DFT results

We ran DFT (PBEsol) on MnBaAs (space group No. 129) (pressurized to 4.5 GPa) and found that its cell length a is 3.890 Å, its crystal density is 7.025 g/cm^3, its average nearest-neighbor distance is 2.629 Å and its average of the 8 shortest interatomic distances from the Ba site is 3.259 Å.